Calculated properties

| compound | case | functional | remark | result |
|---|---|---|---|---|
| bare W(110) slab | one impact of a neutral 25 eV F atom, normal incidence, impact parameters 0.87 Å to top-layer W and 0.84 Å to W at depth 2.1 Å, slab at 0 K, depth measured from the topmost host atom, positive inward | r2SCAN molecular dynamics | one trajectory, not a mean | depth of the projectile (at 0.5 fs) -3.01 Å; depth of the projectile (at 4.3 fs) -2.38 Å; depth of the projectile (at 8 fs) -1.75 Å; depth of the projectile (at 11.8 fs) -1.12 Å; depth of the projectile (at 13.8 fs) -0.88 Å; depth of the projectile (at 17 fs) -0.72 Å |
| elementary step cyclo[C(C(CH₂)(CH₃))CHCHC(CH₃)CHCH]* + O* -> cyclo[C(C(CH₂)₂)CHCHC(CH₃)CHCH]* + OH* on the Ru(10-15) surface | - | RPBE//rev-vdW-DF2 | not checked against measurements | reaction energy (each species adsorbed separately) 0.41 eV |